{"formula": "gaseous IrFCl3⁺", "case": "singlet, cation of: trichlorofluoroiridium", "xc": "ωB97X-D3(BJ)", "R_Ir–F [Å]": 1.804, "Ir–Cl interatomic distance (central atom to ligand) [Å]": 2.144, "angle between two Ir–Cl bonds [°]": 102, "θ_Cl-Ir-F [°]": 116}
{"formula": "underdense amorphous InGaZnO4 of density 5.53 g/cm³", "case": "Ga atom (bonded to 4 O; 3.83 Å from the defect) at interstitial H (charge -1; as H on metal; nearest metals In at 1.9 Å, In at 2.0 Å, Zn at 2.2 Å, Ga at 3.2 Å and Zn at 3.3 Å)", "xc": "r²SCAN", "remark": "not checked against measurements; a learned potential made the glass; usually not the lowest form at this charge; without the cell's charged background, about 0.2 eV higher per unit of positive charge; with the core hole its sign may differ", "initial-state Ga 1s binding energy relative to the average for gallium in the defect-free film [eV]": 0.28, "Ga 1s binding energy shift in the initial-state approximation, relative to the same atom without the defect [eV]": 0.03}
{"formula": "amorphous SiOCN with 11% H (modelled as Si40O40N18C10H14)", "case": "reaction Si-N + HF → Si-F + H-N of one molecule with one Si-N bond, at one 1.72 Å bond picked as typical, with the attacked Si bonded to 2 O and 2 N, and the leaving N to 3 Si at angles of 122° and 127° to the bond", "xc": "r2SCAN on r2SCAN+rVV10 geometries", "remark": "barely checked against measurements; the glass is a bond-switching model; probably about 0.2 eV too low, to judge by coupled cluster on molecules; the attacked bond doesn't fully break", "E_TS (vs. free gas + empty glass) [eV]": 1.06, "energy barrier relative to the most stable pre-reaction complex at the bond [eV]": 1.35}
{"formula": "amorphous Ga2O3", "case": "O atom (bonded to 3 Ga; 3.32 Å from the defect) at an O vacancy (charge 0; the missing O was bonded to 3 Ga; nearest metals Ga at 1.4 Å, Ga at 1.5 Å, Ga at 2.3 Å, Ga at 3.2 Å and Ga at 3.6 Å)", "xc": "r²SCAN", "remark": "such values missed their lab check; a learned potential made the glass", "electric quadrupole coupling constant C_Q of the O-17 nucleus [MHz]": 4.00, "electric field gradient asymmetry parameter": 0.05}
{"formula": "electron-induced heterolytic cleavage BCl2Br → BCl2⁺ + Br⁻ in the gas phase", "xc": "CCSD(T)//ωB97X-D3(BJ)", "remark": "not checked against measurements", "0 K thermochemical threshold energy [eV]": 8.32}
{"formula": "amorphous In-Ga mixed oxide with a molar In-to-Ga ratio of 2:1", "case": "O atom (bonded to 4 In; to 3 In without the defect; 3.36 Å from the defect) at an O vacancy (charge +2; the missing O was bonded to 3 In and 1 Ga; nearest metals Ga at 2.1 Å, In at 2.2 Å, In at 2.6 Å, In at 2.6 Å and Ga at 3.3 Å)", "xc": "HSE06 on r2SCAN geometries", "remark": "such values missed their lab check; a learned potential made the glass", "electric quadrupole coupling constant C_Q of the O-17 nucleus [MHz]": -1.78}
{"formula": "amorphous TiO2 with 4.1 OH per nm²", "case": "reaction [C5H6N]* + Ru(tmm)(CO)3 → [C5H6N]Ru(tmm)(CO)2* + CO (Ru(tmm)(CO)3 = tricarbonyl(trimethylenemethane)ruthenium) at a full inhibitor layer of pyridine (bound by pyridine + H* → C5H6N*; 1.4 per nm²), 1.46 nm² cell, gas at 10 Pa", "xc": "transition-state theory on HSE06-D3(BJ)//r2SCAN+rVV10", "remark": "not checked against measurements; a product has no bond to the surface, and might desorb; from a constrained structure, not a true saddle; one patch of a glass that a learned potential made; other bonds change too; the reference layer relaxed to a lower form; with estimated vibrations", "log10 of the site-normalised net rate (s⁻¹) at 150 °C, parallel reactions not considered": -22.4, "log10 of the site-normalised net rate (s⁻¹) at 250 °C, parallel reactions not considered": -18.2, "log10 of the site-normalised net rate (s⁻¹) at 350 °C, parallel reactions not considered": -15.3}
{"formula": "H-passivated Si0.5Ge0.5(001)-(2×1) strained to the Si lattice constant (−2.0%)", "case": "reaction H(g) + H* → H2(g) (abstraction by a radical) at a surface Si atom, surface cell area 2.36 nm²", "xc": "HSE06-D3(BJ)//r2SCAN+rVV10 with a CCSD(T) cluster correction", "remark": "not checked against measurements; one random arrangement of the alloy", "E(separated products) − E(separated reactants) [eV]": -1.10, "energy of reaction from isolated reactants to adsorbed products, before any product desorbs [eV]": -1.13, "energy needed to release the adsorbed product into the gas phase [eV]": 0.03}
{"formula": "the gas-phase dissociation HfCp2(OMe)⁻ → HfCp2⁻ + OCH3", "xc": "ωB97M-V//ωB97X-D3(BJ)", "remark": "not checked against measurements; more diffuse functions might bind the anion more; the ion is at best metastable", "reaction energy for dissociation at 0 K [eV]": 4.93}
{"formula": "tetragonal HfSiO4 (hafnium orthosilicate)", "sg": "No. 141", "case": "missing Si atom, charge +1, spin 3/2, about Cs symmetry, nucleus: Si with 4 O at 1.63 Å, 3.69 Å from the atom with the most spin", "xc": "PBEsol on HSE06 geometries", "remark": "this charge is never the stable one; a lower, rearranged state exists; the state is in doubt; the ground state is unsure", "site spin magnetisation (Voronoi-cell integration) [electrons]": 0.011}
{"formula": "orthorhombic ZrSi2 (zirconium disilicide)", "sg": "No. 63", "case": "Zr_Si antisite paired with an Si interstitial, most stable of the geometries considered", "xc": "PBEsol + dilute-defect thermodynamics", "remark": "not checked against measurements", "apparent activation energy of defect formation at 300 °C in the perfectly stoichiometric compound [eV]": 6.26, "Arrhenius formation energy at 300 °C in Si-rich material (0.2 at.% excess Si) [eV]": 7.47, "Arrhenius formation energy at 300 °C in Zr-rich material (0.2 at.% excess Zr) [eV]": 3.75}
{"formula": "bare Cu(111)", "case": "reaction HfCp(NMe2)3 → C11H22HfN3* + H* (by C-H scission; HfCp(NMe2)3 = (cyclopentadienyl)tris(dimethylamido)hafnium) at a full inhibitor layer of ethanethiol (bound by EtSH → C2H5S* + ½ H2; 6.1 per nm²), less one molecule per cell,, 1.48 nm² cell", "xc": "optB88-vdW//r2SCAN+rVV10", "remark": "not checked against measurements; the inhibitors move aside, over an unknown barrier", "energy of the transition state with respect to the separated reactants [eV]": 0.76, "E_a from the adsorbed state [eV]": 1.75, "ΔE_TS = E_TS(with inhibitor) − E_TS(without inhibitor), best site on each surface [eV]": 1.30}
{"formula": "Sn-doped t-HfO2 (P42/nmc, 3.12% Sn on cation sites)", "case": "zero pressure, one Hf31SnO64 SQS", "xc": "GGA-PBEsol", "remark": "the same calculation in r2SCAN+rVV10 missed its lab check; functionals disagree widely", "ε_r^S (static, mean)": 90.6, "lowest principal static dielectric constant at constant strain": 19.0, "intermediate principal value of the clamped static dielectric tensor": 116.7, "maximum principal value of the clamped static dielectric tensor (constant strain)": 136.2}
{"formula": "[1-210]-tilt symmetric grain boundary on (10-17) in hcp-Ru", "xc": "r²SCAN", "remark": "this method missed its lab check", "excess energy of the grain boundary per unit area [J/m²]": 1.738, "excess volume per area, ΔV/A [Å]": 0.24}
{"formula": "CF4 on amorphous Al2O3 bearing 7.2 nm⁻² F", "case": "associative (non-dissociative) adsorption at 0.90 nm⁻²", "xc": "HSE06-D3//r2SCAN+rVV10", "remark": "not checked against measurements; one small patch, and a learned potential made the glass; the surface is metastable, as it has a lower form", "adsorption energy E_ads (negative = exothermic) [eV]": -0.27}
{"formula": "Rh self-diffusion in bulk fcc Rh", "xc": "r²SCAN", "remark": "this method missed its lab check", "activation energy for diffusion (including any defect formation energy) [eV]": 3.70}